Simulation summary

r2SCAN+rVV10 gives one Sn atom on a substrate-free 1T-HfSe2 single layer with an isolated Se vacancy in the upper atomic plane of Se (transition state for permeation through the layer) (remark: the spin state depends on the k-mesh) a local magnetic moment on the Sn atom from Hirshfeld partitioning of 0.00 Bohr magnetons and a total magnetic moment of 0 Bohr magnetons.